Crystal, Symmetry, System, Method, Remark, Result
a-InGaO (In:Ga = 1:5), -, "Ga atom (bonded to 5 O; 3.67 Å from the defect) at an O vacancy (charge 0; the missing O was bonded to 3 Ga; nearest metals Ga at 1.5 Å, Ga at 2.0 Å, Ga at 2.1 Å, In at 3.5 Å and Ga at 3.7 Å)", r2SCAN meta-GGA, not checked against measurements; a learned potential made the glass; with the core hole its sign may differ, initial-state Ga 1s binding-energy shift (relative to its element's mean in the defect-free film) -0.36 eV; initial-state Ga 1s binding-energy shift (relative to the same atom without the defect) -0.04 eV
"Sn-substituted Pca2₁ HfO2, 6.25% of cation sites", -, "(001) film at 0% biaxial strain, one quasi-random Hf30Sn2O64 cell, single domain, axis 1 the long one and 3 along the polarization as counted from fluorite", GGA-PBEsol, not checked against measurements, elastic constant C11 363 GPa; elastic constant C22 393 GPa; elastic constant C33 383 GPa; elastic constant C23 127 GPa; elastic constant C13 104 GPa; elastic constant C12 142 GPa
gaseous IrCp(CO)(PF3), -, name: carbonyl(cyclopentadienyl)(trifluorophosphine)iridium, binary-encounter-Bethe (BEB) theory on G0W0 levels//ωB97X-D3(BJ), not checked against measurements, total electron-impact ionization cross section at 8 eV 0.0633 Å²; total electron-impact ionization cross section at 10 eV 0.790 Å²; total electron-impact ionization cross section at 12 eV 2.14 Å²; total electron-impact ionization cross section at 15 eV 4.42 Å²; total electron-impact ionization cross section at 20 eV 9.43 Å²; total electron-impact ionization cross section at 30 eV 17.6 Å²
diffusion of the interstitial O along the coincidence interface of RuAl(110) with Ti(0001), -, "matched at 10:18 surface cells, rotated by 5.3°, Ti strained by -2.2% and -4.2%", GGA-PBEsol, the same calculation in r2SCAN missed its lab check; an idealized interface; the defect probably lies lower away from the interface, "migration barrier (along [001]) 1.24 eV; migration barrier (along [1-10]) 1.24 eV; migration barrier in the easiest direction minus the bulk's -0.14 eV; migration barrier in the easiest direction minus the bulk's, plus the segregation energy -3.22 eV"
Mo(CH2CHCHCH2)2(CH2CHCHCH)* → Mo(CH2CHCHCH2)2* + CH2CHCHCH* on Mo(110), -, -, harmonic transition-state theory on RPBE//rev-vdW-DF2, -, "log10 of the forward rate constant in s⁻¹ (200 °C) -6.3; log10 of the forward rate constant in s⁻¹ (300 °C) -2.8; log10 of the forward rate constant in s⁻¹ (400 °C) -0.3; log10 of the backward rate constant in s⁻¹ (300 °C, per site at unit coverages) -4.0"
the reaction SiH2Cl2* → SiHCl2* + H* on Co/Si-terminated CoSi(100) precovered with 3.4 CH2CHCH2 per nm², -, 1.17 nm² cell, harmonic transition-state theory on optB88-vdW//rev-vdW-DF2, "the same calculation in rev-vdW-DF2 missed its lab check on clean surfaces' barriers; the layer rearranges into a higher form than its reference, and a lower one may exist", "log10 of the backward rate constant in s⁻¹ (300 °C, per site at unit coverages) 12.5; log10 of the reaction probability per collision from the gas (300 °C, if the layer doesn't block it) 0.0"
bare Ti(0001), -, "C atom (in C3H7Si; bonded to 2 H and Si, and to 3 Ti of the surface; one of 2 alike) of reacted SiMe3Cl (split into C3H7Si (on Ti), 2 × H (on Ti) and Cl (on Ti)), coverage 0.84 per nm²", PBEsol ΔSCF on r2SCAN+rVV10 geometries, not checked against measurements; other products may be lower, "core-level C 1s binding-energy shift (relative to C bonded to 3 H and Si in gaseous SiMe3Cl, after adding the adsorbate-free surface's work function) -1.98 eV"
m-zirconia, -, "nearest-neighbor N_O–N_O pair, charge +3, spin 1/2, on the O site with 3 Zr at a mean 2.09 Å and the O site with 3 Zr at a mean 2.09 Å, about C1 symmetry, nucleus: Zr with 6 O at 2.04 to 2.26 Å and 1 N at 2.49 Å, 2.49 Å from the atom with the most spin", HSE06 hybrid DFT, -, quadrupole coupling eQVzz/h of ⁹¹Zr -53.5 MHz; field-gradient asymmetry η 0.43; net spin on the atom (in its Voronoi cell) 0.021 electrons; net s spin on the atom (in its PAW sphere) 0.003 electrons; net p spin on the atom (in its PAW sphere) 0.002 electrons; net d spin on the atom (in its PAW sphere) 0.011 electrons
amorphous Ta2O5 surface at a coverage of 4.7 OH per nm², -, "surface Ta atom (bonded to 5 O, and to O of the adsorbate; 3.7 Å below the adsorbate-free surface's top heavy atom) beside intact adsorbed acetic acid, coverage 0.79 per nm²", r2SCAN ΔSCF on r2SCAN+rVV10 geometries, "its lab check passed, but had no case like this; one small patch, and a learned potential made the glass; the surface is metastable, as it has a lower form; its calibration, in a metal, may not carry over; at best metastable, as a reacted form is lower; less sure for a transition metal in a compound", "core-level Ta 4f7/2 binding energy (from the vacuum level of the adsorbate-free surface, calibrated to one measured line) 30.94 eV"
O vacancy near the interface of amorphous SiO2 on single-layer MoS2, -, "4.1 Å into the amorphous SiO2 from interface 1, at a site bonded to 2 Si", TASK, one site in one model; shallow levels aren't counted, stable charge across the gap of monolayer MoS2 0.00 e
hexagonal lanthanum oxide, -, "Cr_La center, charge -2, spin 5/2, about C1 symmetry, nucleus: O with 3 La at 2.35 to 2.36 Å and 1 Cr at 2.63 Å, 2.63 Å from the atom with the most spin", r2SCAN on HSE06 geometries, this charge is never the stable one; the ground state is unsure, quadrupole coupling eQVzz/h of ¹⁷O -1.71 MHz; net spin on the atom (in its Voronoi cell) 0.044 electrons
a-TiSi2O6, -, "reaction Ti-O + NH3 → Ti-NH2 + H-O of one molecule with one Ti-O bond, at one 1.79 Å bond picked as typical, with the attacked Ti bonded to 4 O, and the leaving O to 1 Si and 1 Ti at an angle of 129° to the bond", r2SCAN+rVV10, a learned potential made the glass; other bonds change too; the attacked bond doesn't fully break, zero-point correction to the reaction energy (from the free gas and the empty glass) 0.10 eV
"bare WC(0001), ending in W", -, "ordered monolayer of the carboxylic acid C9H18O2 (R-COOH → RCOO* + ½ H2, R = octyl), 5.47 molecules per nm², 2 per cell", BEEF-vdW on rev-vdW-DF2 geometries, this kind of calculation missed its lab check; such changes were mostly too negative, change in work function on coating -1.96 eV
AlAs(110) clean surface, -, "neutral Ge atom on Al's site, 1.36 nm² cell", rev-vdW-DF2//r2SCAN+rVV10, r2SCAN+rVV10 missed its lab check, segregation energy from the sixth atomic layer to the top atomic layer (negative if favourable) -0.77 eV; segregation energy from the sixth atomic layer to the second atomic layer (negative if favourable) -0.20 eV; segregation energy from the sixth atomic layer to the third atomic layer (negative if favourable) -0.19 eV; segregation energy from the sixth atomic layer to the fourth atomic layer (negative if favourable) -0.07 eV
rutile titanium dioxide, #136, "Y_Ti center, net spin 1 μB at charge 0 and 0 μB at charge -1", HSE06 hybrid DFT, depends on the cell's size; such energies were too low in their lab check, vertical emission energy if radiative (electron capture at charge 0) 1.72 eV
the reaction HCOOH* → HCOO* + H* on Ir(111) precovered with 1.9 (Cp) per nm², -, 1.61 nm² cell, RPBE//rev-vdW-DF2, the layer has a lower arrangement that the search missed; any barrier to entering the layer is left out, energy of the transition state relative to the gas-phase reactant 0.44 eV